Compound, Space group, Case, Theory, Remark, Result
CaIrCoSi2, "I-4m2, no. 119", "neutral Si vacancy, 25-atom cell", r2SCAN, -, electronic density of states near the Fermi level (within about 0.4 eV) 0.487 states/eV per atom
Y2CoZn, "Fm-3m, no. 225", "Ni-for-Co substitution, 1 in 8", AM05, doubtful: it includes the strain energy of another functional's geometry, ΔE_sub -0.55 eV
(1 0 0)-oriented EuRhSi3 surface, "I4mm, no. 107", 6.2 Å film, HSE06, -, calculated energy gap 0.00 eV
Sr3Cu2Ge3, Cmcm, "(110) surface, 7.9 Å film", r2SCAN, -, electronic density of states near the Fermi level (within about 0.2 eV) 0.734 states/eV per atom
Sn4AsTe7, P-3m1, "Br substituting for Te (site 4 of 4), 1 in 21", rVV10, -, ΔE_sub -1.18 eV
BaCuPS4, I-4, "(100) surface, 6.8 Å film", HSE06, -, calculated energy gap 3.61 eV
Co3IrIn8, "P422, no. 89", -, PBEsol, -, ΔE_f -0.05 eV/atom
Bi2Sb2S3Te3, "P2/m, no. 10", -, TASK, -, electron effective mass 0.32 m₀
Pd2NiGe4, R-3m, -, r2SCAN+rVV10, -, electronic density of states near the Fermi level (within about 0.2 eV) 0.373 states/eV per atom
ScCrO4, I41/amd, "V substituting for Cr, 1 in 6", N12, -, electronic density of states near the Fermi level (within about 0.4 eV) 0.336 states/eV per atom; spin polarization near E_F 90.77 %; total spin magnetic moment of the cell 4.991 μB; largest local magnetic moment (spin contribution) 0.878 μB
La2Mn3RhP4, P-4m2, "Cu substituting for Mn (site 3 of 3), 1 in 9", mBEEF, "doubtful: the cells may be in different spin or electronic states, so their differences needn't come from the stated change", electronic density of states near the Fermi level (within about 0.4 eV) 0.594 states/eV per atom; total spin magnetic moment of the cell 29.7 μB
Ce6Ge3Br4Cl2, "C2/m, no. 12", -, rev-vdW-DF2, "doubtful: the average over energy may be far from the value at the Fermi level itself, and can even change the other way", electronic density of states near the Fermi level (within about 0.4 eV) 2.901 states/eV per atom
(1 1 0)-oriented WNi2 surface, "Immm, no. 71", 10.6 Å film, r2SCAN, -, mean nearest-neighbor separation 2.522 Å; vertical distance between the film's topmost and bottommost nuclei 8.399 Å; separation of the closest pair of atoms 2.515 Å
(1 1 0)-oriented Pb6S5Te surface, "P2/m, no. 10", 7.3 Å film, HSE06, -, surface energy σ 0.27 J/m2
YHOSe, "P2_1/m, no. 11", -, HISS, -, calculated minimum direct band gap 4.189 eV
(0 0 1)-oriented Hf3CoGe2 surface, "Pnma, no. 62", 15.4 Å film, HISS, -, electron work function 4.30 eV
Au3Ag5In4, "P3m1, no. 156", "neutral antisite In on the Ag sublattice (next to 12 Ag), 48-atom cell", r2SCAN+SOC, -, electronic density of states near the Fermi level (within about 0.4 eV) 0.307 states/eV per atom
ZrTi3Ge2, "Fmm2, no. 42", -, AM05, doubtful: it includes the strain energy of another functional's geometry, ΔE_f -0.65 eV/atom
Bi3SbSe3Te3, "Cm, no. 8", "Pb-for-Bi substitution (site 2 of 3), 1 in 9", LDA, -, calculated maximum bandgap in the neighbourhood of the Fermi energy 0.333 eV; calculated energy of the lowest unoccupied state relative to the highest occupied state 0.000 eV
(0 1 0)-oriented YWO4 surface, "C2/c, no. 15", 5.5 Å film, SG4, doubtful: it includes the strain energy of another functional's geometry, surface energy σ 0.74 J/m2
Ga4Al2N5As, "P3m1, no. 156", "O-for-N substitution (site 5 of 5), 1 in 15", optB86b-vdW, -, electronic density of states near the Fermi level (within about 0.4 eV) 0.151 states/eV per atom
(10-10)-oriented CrRh2 surface, "P-62m, no. 189", 6.1 Å film, PBEsol, -, electronic density of states near the Fermi level (within about 0.2 eV) 1.562 states/eV per atom; spin polarization near E_F 19.37 %; largest local magnetic moment (spin contribution) 2.206 μB
(0 1 0)-oriented HfTi7N4 surface, "Imm2, no. 44", 3.5 Å film, r2SCAN+SOC, doubtful: it includes the strain energy of another functional's geometry, surface energy σ 2.46 J/m2
Ti2N, P-3m1, -, PBEsol, -, electronic density of states near the Fermi level (within about 0.4 eV) 0.817 states/eV per atom
Sc6SiAs2Se3, C2/m, "neutral Se vacancy (site 1 of 2), 36-atom cell", r2SCAN, -, mean outward relaxation of the nearest neighbours around the defect 0.024 Å; maximum host-atom displacement Δr_max 0.035 Å
NiTeO4, "Imma, no. 74", -, r2SCAN+rVV10, not the ground state, largest local magnetic moment (spin contribution) 1.663 μB
Ti5Cu3Al2, "P3m1, no. 156", "neutral Ti vacancy (site 2 of 5), 40-atom cell", r2SCAN, -, electronic density of states near the Fermi level (within about 0.4 eV) 0.761 states/eV per atom
Ba2Pd4ZnAs3, "P-4m2, no. 115", -, r2SCAN-L, -, electronic density of states near the Fermi level (within about 0.4 eV) 0.506 states/eV per atom
Zr3IrRhNiAl3, "P3, no. 143", "neutral antisite Zr on the Al sublattice, 27-atom cell", HSE06, -, electronic density of states near the Fermi level (within about 0.4 eV) 0.420 states/eV per atom
(0 1 0)-oriented CaScCuSe3 surface, "P2_1/m, no. 11", 7.7 Å film, HISS, -, calculated energy gap 2.82 eV
Pb2SSe, "Pmmm, no. 47", "Sb-for-Se substitution (site 2 of 2), 1 in 6", r2SCAN, -, ΔE_sub 2.07 eV
SrVSbO6, "Cm, no. 8", -, PBEsol, -, largest normal-mode wavenumber at the simulation cell's Brillouin-zone center 889.0 cm⁻¹